{"compound": "Pb₇SnS₆Se₂", "space_group": "P1̄", "system": "Ge_Pb defect (next to 5 S and 1 Se), 1 in 14", "method": "HISS+SOC", "remark": "doubtful: the cells may differ in a second way, such as a distortion that only some of them made, so their differences needn't come from the stated change", "calculated largest eigenvalue gap in the neighborhood of the Fermi level [eV]": 1.197, "calculated HOMO-LUMO gap [eV]": 1.197}
{"compound": "Ba₂GeAs₂", "space_group": "P2₁/c", "method": "HSE06 hybrid DFT", "calculated largest eigenvalue gap in the neighborhood of the Fermi level [eV]": 0.912, "calculated HOMO-LUMO gap [eV]": 0.912}
{"compound": "Zr2TiGeO8", "space_group": "I-4", "method": "B1WC", "calculated largest eigenvalue gap in the neighborhood of the Fermi level [eV]": 4.793, "calculated HOMO-LUMO gap [eV]": 4.793}
{"compound": "BaCaBiBr", "space_group": "R3̄m", "system": "neutral Br_Bi defect, 32-atom cell", "method": "HISS", "remark": "doubtful: the moment doesn't fit the electron count, so bands are partly filled on this k-mesh", "calculated largest eigenvalue gap in the neighborhood of the Fermi level [eV]": 1.802, "calculated HOMO-LUMO gap [eV]": 0.000, "net spin magnetisation per cell [μB]": 1.75, "largest local magnetic moment (spin contribution) [μB]": 0.062}